| formula | symmetry | case | functional | remark | surface energy [J/m2] |
|---|---|---|---|---|---|
| Sr2PdIn2 | C2/m, no. 12 | (001) facet, slab thickness = 11.0 Å | PET-MAD-S 1.6 (machine-learned potential) | - | 0.66 |
| TiV2Ir | Ama2, no. 40 | (110) facet, slab thickness = 7.8 Å | r2SCAN+SOC | doubtful: it includes the strain energy of another functional's geometry | 3.07 |
| Cu2CdGeSSe3 | Cm, no. 8 | (010) facet, slab thickness = 16.0 Å | r²SCAN | - | 0.54 |
| MgZr4Zn | P4/mmm | (110) surface, 6.6 Å film | SevenNet-l3i5 (machine-learned potential) | - | 0.95 |
| MgHg3Te4 | R3m, no. 160 | (11-20) facet, slab thickness = 11.5 Å | PBEsol+D3(BJ) | doubtful: it includes the strain energy of another functional's geometry | 0.51 |
| BaIr | P6_3/mmc, no. 194 | (11-20) facet, slab thickness = 10.5 Å | BEEF-vdW | doubtful: it includes the strain energy of another functional's geometry | 0.73 |
| HfN | P6_3/mmc, no. 194 | (10-10) facet, slab thickness = 8.1 Å | rev-vdW-DF2 | doubtful: it includes the strain energy of another functional's geometry | 2.51 |
| Ti2TaNb3 | P-1, no. 2 | (010) facet, slab thickness = 10.7 Å | vdW-DF-cx | doubtful: it includes the strain energy of another functional's geometry | 2.69 |
| Y4SnC2Bi | P-6m2, no. 187 | (11-20) facet, slab thickness = 7.2 Å | HSE | doubtful: it includes the strain energy of another functional's geometry | 1.06 |
| HfCuZn | P-62m, no. 189 | (10-10) facet, slab thickness = 17.5 Å | HSE12 | doubtful: it includes the strain energy of another functional's geometry | 2.29 |
| TiCo | Pnma, no. 62 | (100) facet, slab thickness = 5.2 Å | MACE-MPA-0 (machine-learned potential) | - | 2.26 |
| AgIn8 | I4/mmm, no. 139 | (100) facet, slab thickness = 14.7 Å | SevenNet-0 (machine-learned potential) | - | 0.26 |